[r2SCAN] SrMg4Cu2 (No. 136): absorption of a small sphere in water (400 to 700 nm) = 17 μm²/μm³, absorption of a small sphere in water (700 to 1350 nm) = 3.2 μm²/μm³
[r²SCAN+rVV10] AuCl2 (No. 2): bulk modulus = 19 GPa